First-principles data

An oxygen dopant on a selenium site in hexagonal Te₂Se (P6₃mc) (under the most favorable growth conditions for the defect) was studied in r²SCAN+rVV10 with HSE06 band edges, where its formation energy for E_F in the middle of the band gap equals 0.87 eV.
A (110) slab of alpha-dilithium oxide (outermost layer half a layer of Li₂O, subsurface Li₂O, from the bulk band edges) was studied in DFT (r2SCAN), where its EA equals -0.75 eV.
Within hybrid DFT (HSE06), a strontium self-interstitial in triclinic strontium metasilicate (P1̄) (remark: further charges may be stable) is found to have an E(+2/+1) - E_VBM of 4.82 eV, an E_CBM - E(+2/+1) of 1.37 eV, an E(+1/0) - E_VBM of 5.72 eV and an E_CBM - E(+1/0) of 0.47 eV.
Li on Sr's site in SrZr(PO4)2 (P-1) (in the growth that favours it most) was studied in r²SCAN with HSE06 band edges (remark: further charges may be stable), where its formation energy for E_F in the middle of the band gap equals 0.91 eV.
Within DFT (r2SCAN), a (100) slab of orthorhombic YWN₃ (Ama2) (outermost layer YWN₃, subsurface YWN₃, from the bulk band edges) is found to have an IP of 4.77 eV.
Within hybrid DFT (HSE06), a (001) slab of tetragonal Sr₄ZrTi₃O₁₂ (P4/mmm) (outermost layer TiO₂, subsurface SrO and ZrO₂, from the bulk band edges) is found to have an EA of 3.67 eV.
Within r²SCAN+rVV10, Mn2RuTe6 (P-31m) is found to have an E_exfol of 23.7 meV Å⁻², an exfoliation energy of 105 meV per atom, an exfoliation energy without layer relaxation of 34.4 meV Å⁻², an exfoliation energy for a more favorable stacking order of 24.5 meV Å⁻² and a monolayer density of states at the Fermi level of 0.38 per eV per atom.
F migration by the interstitial mechanism in GeO2 (rutile, charge -1) was studied in hybrid DFT (HSE06) (remark: this method missed its lab check), where its migration barrier along [0 0 1] equals 0.07 eV.
Within DFT (r2SCAN), a random substitutional alloy of Ta₅Si₀.₇₅Ga₂.₂₅ (I4/mcm) is found to have an average tantalum–silicon nearest-neighbour (NN) separation of 2.68 Å, an average tantalum–gallium nearest-neighbour (NN) separation of 2.71 Å, an average silicon–gallium nearest-neighbour (NN) separation of 2.48 Å and a mean nearest-neighbour Ga–Ga distance of 2.49 Å.
Within DFT (r2SCAN), the (011) surface of TiW (Pmmn) (ending in half a plane of Ti over TiW) is found to have an E_surf of 2.51 J m⁻².
Within r²SCAN+rVV10, a (100) slab of tetragonal Tl₂CdGeTe₄ (I4̄2m) (outermost layer 2 Te, subsurface Tl₂CdGe) is found to have an E_surf of 0.32 J m⁻².
The (041) surface of HfTe5 (Cmcm) (ending in Te (out of 3 Te) over Te, Hf, Te, 3 Te, 2 Te (out of 3 Te) and Te) was studied in r²SCAN+rVV10, where its E_surf equals 0.27 J m⁻².
Within DFT (r2SCAN), a (112̄0) slab of hexagonal HfTiP (P6̄2m) (outermost layer Hf, subsurface 3 P) is found to have a WF of 3.77 eV.
monoclinic PaCCl (C2/m) was studied in r²SCAN+rVV10, where its interlayer d-spacing of the bulk equals 9.21 Å and its shortest interlayer contact equals 3.60 Å.
Interstitial Ru in monoclinic As2Se3 (P21/c) was studied in hybrid DFT (HSE06), where its ZPL energy for electron capture by the +2 charge state equals 1.10 eV, its reorganisation energy λ for electron capture by a centre of charge +2 equals 0.20 eV, its average phonon energy for electron capture in charge state +2 equals 12 meV, its lower bound on the HR factor for electron capture at charge +2 equals 16.1, its classical ΔE_b for nonradiative electron capture at charge +2 equals 1.03 eV and its vertical emission energy for radiative electron capture by the +2 state equals 0.90 eV.
Within r²SCAN+rVV10 with HSE06 band edges, a tellurium-on-antimony antisite in monoclinic BiSb₇Te₁₂ (C2/m) (crystallographic site 4i, (x, y, z) = (0.39, 0, 0.19)) (remark: further charges may be stable) is found to have an E(+1/-1) - E_VBM of 0.28 eV and an E_CBM - E(+1/-1) of 0.20 eV.